Computed values

HSE06 hybrid DFT run on gallium arsenide GaAs, pair made of a Si atom occupying an As lattice site and the As vacancy (Si_As–V_As), total spin moment of 1 μB in the +1 charge state and 0 μB in the 0 charge state (remark: one charge is never the lowest (negative U)) finished: configuration coordinate displacement ΔQ for the +1/0 transition = 9.37 amu^½ Å, largest atom displacement on changing charge state, +1/0 = 0.83 Å
r2SCAN meta-GGA run on monoclinic ZrO₂, Cl atom occupying an O lattice site (Cl_O), oxygen site having 3 zirconium neighbours, mean distance 2.09 Å, excess of spin-up over spin-down worth 1 μB at charge 0 and 0 μB at charge -1 (remark: one charge would lose its carrier to a band) finished: configuration coordinate displacement ΔQ for the 0/-1 transition = 0.82 amu^½ Å, largest atom displacement on changing charge state, 0/-1 = 0.08 Å